DD-r2SCAN predicts that P on O's site in alpha-quartz SiO2 (P3221) (net spin 1 μB at charge +4 and 0 μB at charge +3, in a metastable form at charge +3) (remark: it has rearranged away from the named sites; one charge is never the lowest (negative U); a lower electronic state was found; an unsure charge correction; such values missed their lab check) has a luminescence band width at 0 K for capture of an electron by the defect with charge +4 of 0.61 eV and a luminescence band width at 0 K for capture of a hole by the defect with charge +3 of 0.61 eV.
ωB97X-D3(BJ) gives the formation of PtH(CH3)2(NH2)(CO) from Pt(CH3)2(CO) and NH3 by gas-phase oxidative addition (remark: a species has a lower, rearranged form) a ΔrS(298 K, 1 bar) of -154.6 J/(mol K) and a change in zero-point energy on reaction of 6.6 kJ/mol.
HSE06 on r2SCAN+rVV10 geometries gives Y-doped zinc-blende GaN (8.33% of cations replaced) (stress-free, one quasi-random Ga44Y4N48 cell) (remark: this method missed its lab check) a calculated Eg (counting any defect levels) of 3.08 eV.
ωB97X-D3(BJ) gives the first-order saddle point along the gas-phase silylation pathway from TaCl5 + SiH4 to Ta(SiH3)Cl4 + HCl (singlet path) a breaking tantalum–chlorine bond distance of 2.81 Å, a breaking-bond Ta-Cl MBO of 0.39, a breaking hydrogen–silicon bond distance of 2.06 Å, a breaking-bond H-Si MBO of 0.11, a length of the developing tantalum–silicon bond of 2.68 Å and a Mayer bond index for the forming Ta-Si bond of 0.86.